DFT results

Compound  Symmetry  Method  Result
Cu1 Si4 Ti2  No. 63  DFT (r2SCAN)  r2SCAN electron-phonon resistivity at 300 K in the lowest-resistivity direction 21.59 uOhm cm
BaSn2  P63/mmc  DFT (r2SCAN)  r2SCAN electron-phonon resistivity at 300 K in the lowest-resistivity direction 52.31 uOhm cm
In3 Mg1 Sr1  No. 119  DFT (r2SCAN)  r2SCAN electron-phonon resistivity at 300 K in the lowest-resistivity direction 15.58 uOhm cm
Se3 Y4  No. 65  DFT (r2SCAN)  r2SCAN electron-phonon resistivity at 300 K in the lowest-resistivity direction 62.37 uOhm cm
Au6 Si2 Y1  No. 123  DFT (r2SCAN)  r2SCAN electron-phonon resistivity at 300 K in the lowest-resistivity direction 23.41 uOhm cm; resistivity ratio of the least conductive to the most conductive direction at the r2SCAN level 1.08; electrical resistivity due to phonon scattering at 77 K, calculated with Ziman's formula and the r2SCAN functional 5.20 uOhm cm; temperature coefficient of resistivity (TCR) due to electron-phonon scattering at 300 K, calculated with r2SCAN 0.347 % per K; electron transport lifetime τtr at 300 K (Drude model, r2SCAN) 7.5 fs; ħω_p (r²SCAN) 5.23 eV
Hf2 Zn1  No. 139  DFT (r2SCAN)  r2SCAN electron-phonon resistivity at 300 K in the lowest-resistivity direction 26.26 uOhm cm
Ge3 Si1 Ti4  No. 11  DFT (r2SCAN)  r2SCAN electron-phonon resistivity at 300 K in the lowest-resistivity direction 29.81 uOhm cm
O1 Ti2 Zr1  No. 65  DFT (r2SCAN)  r2SCAN electron-phonon resistivity at 300 K in the lowest-resistivity direction 20.73 uOhm cm